DFT results

| Compound | Symmetry | Case | Theory | Remark | Result | lab value |
|---|---|---|---|---|---|---|
| TiO2 | Pna21 | on the lattice of GeO2 | PBEsol | - | lowest optical phonon at the zone centre (negative if imaginary) 59.99 cm⁻¹ | - |
| ordered Mg<sub>0.5</sub>Zn<sub>0.5</sub>S | I-42d | - | r²SCAN | - | density 3.026 g/cm³; mean distance to the nearest neighbour 2.370 Å; lattice constant a 5.538 Å; lattice constant c 11.01 Å; mean distance from Mg to its 4 nearest neighbours 2.443 Å | - |
| InSn | P-6m2 | - | MS2 | - | density of states within about 0.2 eV of the Fermi level 0.523 states/eV per atom; mean Fermi velocity 12.73 10⁵ m/s | - |
| MgCdIn<sub>4</sub>O<sub>8</sub> | F-43m | - | PBEsol+D3(BJ) | - | volume 13.2 Å³ per atom | - |
| LiLu<sub>2</sub>RuO<sub>6</sub> | P2<sub>1</sub>/c | - | HISS | - | volume 10.8 Å³ per atom | - |
| rhombohedral BaTiO3 | R3m | +3% biaxial strain in the (10-10) plane, other dimensions held | RS-DDH | - | calculated band gap 4.37 eV | BaTiO3 (P4mm): band gap 3.3 eV (n-type) |
| LiAgNb<sub>2</sub>O<sub>6</sub> | R3 | - | DSH | - | calculated band gap 4.78 eV | - |
| Li2SnGeSe2S2 | Cm | - | HSE06 | - | volume 23.1 Å³ per atom | - |
| Sr2MgBN3 | P4/mmm | - | PBEsol | - | lowest optical phonon at the zone centre (negative if imaginary) -187.3 cm⁻¹ | - |
| In<sub>3</sub>GaTe<sub>2</sub>SeS | Cm | - | r2SCAN+rVV10 | doubtful: it includes the strain energy of another functional's geometry | energy of mixing from In3GaTe2Se2 and In3GaTe2S2 in the Cm structure -2.280 meV/atom | - |
| BeCu<sub>2</sub>Cl<sub>4</sub> | I-42m | under an applied pressure of 4 GPa | HSE06 | - | calculated band gap 4.15 eV | - |
| V<sub>2</sub>Se | P4/nmm | - | HSE06+D3(BJ) | - | volume 14.2 Å³ per atom | - |